Calculated properties

When Be1 Cd1 S2 (space group #33) is calculated with DFT-HSE06, the formation energy is -0.95 eV per atom.

We ran DFT-HSE06 on Cd2 N4 Si1 Sn1 (space group #31) and found that its calculated least direct gap is 1.34 eV.

We ran r2SCAN+rVV10 on Bi3 S3 Se1 (space group #11) (anion: S) and found that its energy of hydrolysis to H2S is 0.32 eV per H₂O.

We ran r2SCAN+rVV10 on C3 N4 Ti8 (space group #212) and found that its width of the hyperbolic range of photon energy is 0.00 eV, its chroma C* is 12, its lightness L* is 74, its redness a* is 7, its yellowness b* is 10 and its least plasma energy over polarisations is 2.00 eV.

We ran DFT-r2SCAN on Ge2 Ni4 Sc3 Si2 (space group #71) and found that its formation energy is -0.85 eV per atom.

We ran r2SCAN, from the Fermi surface on Cu3Au-type ScIr3 and found that its mean plasma frequency is 6.28 eV.

When Sb3 Te6 Y1 (space group #11) is calculated with AMSET without the carriers' screening of phonons (r2SCAN's bands fitted to HSE06's, with spin-orbit coupling), the share of polar phonons in the pure crystal's scattering of electrons at 900 K is 94 %, the ratio of the best axis's peak power factor with electrons at 900 K by AMSET to the worst axis's at that doping is 1.3, the peak power factor with electrons at 900 K by AMSET along the best axis is 6.9 μW/(cm K²), the conductivity with 10¹⁹ electrons per cm³ at 900 K by AMSET is 16 S/cm and the mobility with 10¹⁹ electrons per cm³ at 900 K by AMSET is 7 cm²/(V s).

We ran DFT-r2SCAN on Al1 C2 Hf4 (space group #63) and found that its net magnetic moment is 0.00 μB per atom.

We ran DFT-r2SCAN on N1 O1 Ti4 (10-1) (space group #10) and found that its surface energy is 2.25 J/m².

We ran DFT-r2SCAN on Pd2 Se3 Sn1 (0001) (space group #164) and found that its work function is 4.76 eV.

We ran r2SCANh on Na2HgSiSe4 (space group I-4) and found that its electronic permittivity is 4.96, its lowest optical vibration at Γ is 33 cm⁻¹ and its highest vibration at Γ, with the longitudinal shift is 444 cm⁻¹.

When SrGaTaO5 (space group C2/c) is calculated with r2SCAN with the gap of HSE06, with independent particles, the film's extinction coefficient k at 193 nm is 0.79.

We ran DFT-r2SCAN on Cu1 Rh1 S4 Sn1 (space group #91) and found that its shear modulus is 48 GPa and its Young's modulus is 123 GPa.

We ran DFT-HSE06 on Gd1 La3 O1 (space group #221) and found that its calculated band gap is 0.00 eV.

We ran DFT-r2SCAN on O6 Re2 Sb1 (space group #15) and found that its volume is 12.1 Å³ per atom.

We ran r2SCAN+rVV10 on Ag1 Ga1 Te3 Zn1 (51-2) (space group #8) and found that its surface energy is 0.41 J/m².

We ran r2SCAN+rVV10 on HgGa4Sb4Te (space group R3m) and found that its density is 6.15 g/cm³, its energy above competing phases is 15 meV/atom and its cohesive energy is 2.85 eV/atom.

When Zr4C2O (space group C2/m) is calculated with DFT-r2SCAN, the net magnetic moment is 0.00 μB per atom.

When the (101) surface of Si2BP (space group I-42d) is calculated with DFT-r2SCAN (remark: may be polar), the surface energy is 1.73 J/m².

We ran DFT-r2SCAN on the (001) surface of CaScBi (space group P4/nmm) and found that its surface energy is 0.42 J/m².

We ran Boltzmann equation in r2SCAN+rVV10 on chalcopyrite MgGeAs2 and found that its share of the lattice thermal conductivity that is tunnelling between modes at 300 K by the Boltzmann equation in r2SCAN is 1.02 %, its ratio of the best direction's lattice thermal conductivity to the worst's at 300 K by the Boltzmann equation in r2SCAN is 1.11, its lattice thermal conductivity in its worst direction at 300 K by the Boltzmann equation in r2SCAN is 14.26 W/(m K), its mean width of the phonons, as a share of their frequency, at 300 K by the Boltzmann equation in r2SCAN is 0.64 % and its mean lattice thermal conductivity at 300 K by the Boltzmann equation in r2SCAN is 14.80 W/(m K).

When Ba(SH)Br (space group P63mc) is calculated with an optimally tuned hybrid (PBE-based, with a spin-orbit correction), the calculated excess of the least direct gap over the band gap, by the optimally tuned hybrid is 0.17 eV.

When Cd3 O11 Ta6 (space group #164) is calculated with r2SCAN+rVV10, the calculated band gap is 0.56 eV.

We ran DFT-r2SCAN on Cu4 Ga2 Zn3 (space group #166) and found that its formation energy is -0.10 eV per atom.